Computed values

When InB3N2Sb2 (P-4m2) is calculated with GGA-PBEsol, the electronic density of states near the Fermi level (within about 0.2 eV) is 0.168 states/eV per atom.

When MoCo2 (Cmcm) (P = 20 GPa) is calculated with r2SCAN meta-GGA, the electronic density of states near the Fermi level (within about 0.2 eV) is 0.940 states/eV per atom.

We ran PBEsol+SOC on Ca2Au4ZnGaIn2 (C222) (at the lattice parameters of Ba2Au4ZnGaIn2) and found that its electronic density of states near the Fermi level (within about 0.2 eV) is 0.506 states/eV per atom.

When ScTiPt2 (P4/mmm) is calculated with HSE06 hybrid DFT, the electronic density of states near the Fermi level (within about 0.2 eV) is 0.469 states/eV per atom and the avg. Fermi velocity vF is 5.784 10⁵ m/s.

When NbPd2 (Immm) (biaxially strained by -1% in the (100) plane) is calculated with OFR2, the electronic density of states near the Fermi level (within about 0.2 eV) is 0.609 states/eV per atom, the avg. Fermi velocity vF is 5.399 10⁵ m/s, the E_strain is 3.707 meV atom⁻¹ and the mean in-plane stress (negative in compression) is -3.653 GPa.

When LuAl2Si2 (P-3m1) (biaxially strained by +0.8% in the (0001) plane) is calculated with r2SCAN+SOC, the electronic density of states near the Fermi level (within about 0.2 eV) is 0.274 states/eV per atom, the E_strain is 1.299 meV atom⁻¹ and the mean in-plane stress (negative in compression) is 1.301 GPa.

We ran DFT-LDA on RbLiZnF6 (P312) (+1.5% uniaxial strain parallel to [0001]) (remark: doubtful: the average over energy may be far from the value at the Fermi level itself, and can even change the other way) and found that its electronic density of states near the Fermi level (within about 0.2 eV) is 1.226 states/eV per atom.

We ran r2SCAN+D3(BJ) on 1T-PtSe2 (shear strain of +2.25% between the [11-20] and [0001] directions) and found that its electronic density of states near the Fermi level (within about 0.2 eV) is 0.143 states/eV per atom, its E_strain is 0.904 meV atom⁻¹, its shear component of the stress tensor is 0.611 GPa and its avg. Fermi velocity vF is 3.450 10⁵ m/s.

We ran vdW-DF2 on Ti2Ge (I4/mcm) and found that its electronic density of states near the Fermi level (within about 0.2 eV) is 0.621 states/eV per atom and its total energy with respect to the P-62m structure is 77.37 meV atom⁻¹.

We ran optB88-vdW on TaVGa (Imma) (+1% biaxial strain parallel to (100), zero out-of-plane strain) and found that its electronic density of states near the Fermi level (within about 0.2 eV) is 0.762 states/eV per atom.

When Ta2TiWC3 (R3m) is calculated with HISS+SOC, the electronic density of states near the Fermi level (within about 0.2 eV) is 0.296 states/eV per atom.

We ran HISS on Zn3Al (C2/m) (biaxially strained by +2% in the (010) plane) and found that its electronic density of states near the Fermi level (within about 0.2 eV) is 0.266 states/eV per atom.

We ran HISS+SOC on Ti2In (Cmcm) and found that its electronic density of states near the Fermi level (within about 0.2 eV) is 0.464 states/eV per atom.

When Y2Pt3PdZn2 (P3m1) is calculated with TPSS, the electronic density of states near the Fermi level (within about 0.2 eV) is 0.394 states/eV per atom.

When HgGa4P4Te (R3m) (-3.6% biaxial strain in the (0001) plane) is calculated with OFR2, the electronic density of states near the Fermi level (within about 0.2 eV) is 0.155 states/eV per atom, the E_strain is 30.09 meV atom⁻¹ and the mean in-plane stress (negative in compression) is -5.511 GPa.

We ran GGA-PBEsol on V5Pd (Cmmm) (-2.25% strain along [001], no Poisson relaxation) and found that its electronic density of states near the Fermi level (within about 0.2 eV) is 0.850 states/eV per atom, its E_strain is 6.476 meV atom⁻¹ and its uniaxial stress σ (positive in tension) is -7.516 GPa.

As measured, Mn3AgN (Pm-3m) has an ordered moment of 3.1 μB (for Mn). We ran AM05 on antiperovskite Mn3AgN (remark: not the ground state) and found that its electronic density of states near the Fermi level (within about 0.2 eV) is 0.527 states/eV per atom, its spin polarization ratio near the Fermi energy is -1.08 % and its maximum spin magnetic moment on a single atom is 3.244 μ_B.

When Ta2WAl3 (R-3m) (at the lattice parameters of Hf2WAl3) is calculated with DFT-LDA, the electronic density of states near the Fermi level (within about 0.2 eV) is 0.698 states/eV per atom.

When Ru2PtCuAl2 (C2) is calculated with r2SCAN+rVV10, the electronic density of states near the Fermi level (within about 0.2 eV) is 0.541 states/eV per atom.

When V3Ag (Cmmm) is calculated with DFT-LDA, the electronic density of states near the Fermi level (within about 0.2 eV) is 1.074 states/eV per atom and the avg. Fermi velocity vF is 2.843 10⁵ m/s.

We ran HSE06 hybrid DFT on Au3BiTe4 (C2/m) and found that its electronic density of states near the Fermi level (within about 0.2 eV) is 0.208 states/eV per atom.

We ran r2SCAN meta-GGA on MgCu4Sn (F-43m) (+2% biaxial strain in the (001) plane) and found that its electronic density of states near the Fermi level (within about 0.2 eV) is 0.149 states/eV per atom, its E_strain is 6.915 meV atom⁻¹ and its mean in-plane stress (negative in compression) is 3.693 GPa.

When HfGa2Al (I4/mmm) is calculated with r2SCAN meta-GGA, the electronic density of states near the Fermi level (within about 0.2 eV) is 0.267 states/eV per atom, the avg. Fermi velocity vF is 7.644 10⁵ m/s, the Drude plasma energy ħω_p averaged over directions is 5.291 eV, the in-plane Drude plasma frequency is 5.366 eV, the intraband plasma energy for polarisation parallel to the c axis is 5.140 eV and the ⟨ρλ⟩ (orientational average) is 15.16 10⁻¹⁶ Ω m².

We ran r2SCAN meta-GGA on Ga2Se2Te (Immm) (remark: doubtful) and found that its electronic density of states near the Fermi level (within about 0.2 eV) is 0.278 states/eV per atom.

We ran v2-sregTM on Ti2ZrS4Se2 (P3m1) and found that its electronic density of states near the Fermi level (within about 0.2 eV) is 0.134 states/eV per atom.

When ordered PtS1.5Te0.5 (P3m1) (biaxially strained by +3% in the (0001) plane) is calculated with DFT-LDA, the electronic density of states near the Fermi level (within about 0.2 eV) is 0.296 states/eV per atom.

When Mg5Y3 (I4/mmm) (on the lattice of Mg5Sc3) is calculated with HISS, the electronic density of states near the Fermi level (within about 0.2 eV) is 0.515 states/eV per atom.

We ran HSE06 hybrid DFT on V2Co (I4/mcm) and found that its electronic density of states near the Fermi level (within about 0.2 eV) is 0.686 states/eV per atom.

We ran WC on Sc2ZnIn (P4/mmm) (shear strain of +4.5% between the [100] and [001] directions) and found that its electronic density of states near the Fermi level (within about 0.2 eV) is 0.780 states/eV per atom and its avg. Fermi velocity vF is 2.781 10⁵ m/s.

When MoAlSi (Fdd2) is calculated with r2SCAN+SOC, the electronic density of states near the Fermi level (within about 0.2 eV) is 0.548 states/eV per atom.

We ran HSE06 hybrid DFT on WMo2Ta (P4/mmm) and found that its electronic density of states near the Fermi level (within about 0.2 eV) is 0.338 states/eV per atom and its avg. Fermi velocity vF is 8.831 10⁵ m/s.

When MgZnAl (Imma) is calculated with r2SCAN+SOC, the electronic density of states near the Fermi level (within about 0.2 eV) is 0.355 states/eV per atom.